DFT (r2SCAN) run on BaPd₅Bi₂ in Immm, No. 71 finished: Bi 6p orbital occupancy per atom = 3.4, occupied Bi 6p band centre relative to E_F = -3.37 eV